rhombohedral Bi1 Sb1 Te3 [R3m], (0001) surface plane, outermost layer Te, subsurface Sb, from the bulk band edges by r2SCAN+rVV10 → ionization potential 4.8 eV